r2SCAN+rVV10 gives CoGa(111) (Pm-3m)/Ag2BaSnSe4(010) (I222) (remark: this method failed a lab check: work of separation) a work of separation of 1.91 J/m².